{"compound": "Hf diffusion along the coincidence interface of Rh(111) with O-terminated α-quartz SiO2(0001)", "system": "matched at 13:4 surface cells, rotated by 13.9°, SiO2 strained by -1.5% and -1.5%", "method": "GGA-PBEsol", "remark": "the same calculation in r2SCAN missed its lab check; an idealized interface; metastable, as the host can rebuild around the defect", "activation energy for migration of the Hf–vacancy pair on Rh sites along [-101] [eV]": 2.48, "activation energy for migration of the Hf–vacancy pair on Rh sites along [1-21] [eV]": 2.48, "energy barrier for Hf interstitial or interstitialcy migration along [-101] [eV]": 2.13, "energy barrier for Hf interstitial or interstitialcy migration along [1-21] [eV]": 2.13}